Computed values

orthorhombic NaLi2BrCl2 (Cmc2_1)
functional: r²SCAN
net moment: 0.00 μB per atom